DFT results

OH-covered a-InGaZnO4 with 6.9 OH nm⁻², reaction O-H* + O-SiHCl2* → (O)2SiHCl* + HCl (later ligand exchange; following O-H* + SiHCl3 → O-SiHCl2* + HCl; the grafted Si is bonded to one O of the surface), slab model with a 1.16 nm² lateral cell
functional: r2SCAN+rVV10
remark: not checked against measurements; may be largely strain; one patch of a glass that a learned potential made
reaction energy to the separated products: 0.23 eV
reaction energy with products still adsorbed: -0.25 eV
energy cost of desorbing the gaseous product from the surface: 0.48 eV